Calculated properties

Calculations on Ac4NiAl3O12 in I4/mmm with HSE yield a computed band gap with spin-orbit coupling of 2.04 eV.

Calculations on cubic Ru2ScSb in Fm-3m with r²SCAN yield a computed band gap with spin-orbit coupling of 0.00 eV.

With HSE, we obtain for trigonal Bi2Au2LaK in P-3m1 a computed band gap with spin-orbit coupling of 0.00 eV.

With r2SCAN+rVV10, we obtain for Mg3In4Bi5 in C2/m a computed band gap with spin-orbit coupling of 0.00 eV.

With HSE, we obtain for tetragonal Au2RuZr in P4/mmm a computed band gap with spin-orbit coupling of 0.00 eV.

With r²SCAN, we obtain for tetragonal Ir2NpP2 in P4/nmm a computed band gap with spin-orbit coupling of 0.00 eV.

Calculations on orthorhombic NpAuSr2S5 in Cmc21 with r²SCAN yield a computed band gap with spin-orbit coupling of 0.00 eV.

Calculations on monoclinic In3Nb2Hf4C3 in C2/c with r²SCAN yield a computed band gap with spin-orbit coupling of 0.00 eV.

With r²SCAN, we obtain for La2Pt4Ge3As in P-4m2 a computed band gap with spin-orbit coupling of 0.00 eV.

Calculations on hexagonal Nb3HfS6 in P6322 with r²SCAN yield a computed band gap with spin-orbit coupling of 0.00 eV.

With r2SCAN+rVV10, we obtain for La3BiSb2 in Immm a computed band gap with spin-orbit coupling of 0.00 eV.

With r²SCAN, we obtain for PdPtAuB in R3m a computed band gap with spin-orbit coupling of 0.00 eV.

Calculations on monoclinic ZnPt8Fe2 in C2/m with r²SCAN yield a computed band gap with spin-orbit coupling of 0.00 eV.

With r²SCAN, we obtain for tetragonal PtCaBa in P4/nmm a computed band gap with spin-orbit coupling of 0.00 eV.

Calculations on tetragonal Pd4La2Sb3As in P-4m2 with HSE yield a computed band gap with spin-orbit coupling of 0.00 eV.

With r²SCAN, we obtain for trigonal Ag2CuPt3 in P-3m1 a computed band gap with spin-orbit coupling of 0.00 eV.

With r2SCAN+rVV10, we obtain for tetragonal YSrTe2 in P4/mmm a computed band gap with spin-orbit coupling of 0.00 eV.

Calculations on tetragonal Mn5W2VB2 in P4/mbm with r²SCAN yield a computed band gap with spin-orbit coupling of 0.00 eV.

With HSE, we obtain for trigonal La2SrTe3 in P-3m1 a computed band gap with spin-orbit coupling of 0.00 eV.

With r²SCAN, we obtain for Sc3AuZn8 in R3m a computed band gap with spin-orbit coupling of 0.00 eV.

Calculations on PtInSn in F-43m with r²SCAN yield a computed band gap with spin-orbit coupling of 0.00 eV.

With HSE, we obtain for tetragonal YLi2SbO in P4/mmm a computed band gap with spin-orbit coupling of 0.00 eV.

With r²SCAN, we obtain for MnHf4N5 in I4/m a computed band gap with spin-orbit coupling of 0.00 eV.

With r²SCAN, we obtain for TiWCrMn in F-43m a computed band gap with spin-orbit coupling of 0.00 eV.

Calculations on orthorhombic RhPd2Te2 in Ibam with HSE yield a computed band gap with spin-orbit coupling of 0.00 eV.

With HSE, we obtain for Ti6IrN4 in Cmcm a computed band gap with spin-orbit coupling of 0.00 eV.

With r²SCAN, we obtain for orthorhombic Mo3V2Ta3 in Immm a computed band gap with spin-orbit coupling of 0.00 eV.

With r2SCAN+rVV10, we obtain for tetragonal BiUSb in P4/nmm a computed band gap with spin-orbit coupling of 0.00 eV.

Calculations on orthorhombic Au10LaBa in Pmmm with r²SCAN yield a computed band gap with spin-orbit coupling of 0.00 eV.

With r²SCAN, we obtain for orthorhombic TlPd2 in Pnma a computed band gap with spin-orbit coupling of 0.00 eV.

Calculations on orthorhombic Pt2Rh3V3 in Pmmm with r²SCAN yield a computed band gap with spin-orbit coupling of 0.00 eV.

With r²SCAN, we obtain for hexagonal GaHf4SiC2 in P-6m2 a computed band gap with spin-orbit coupling of 0.00 eV.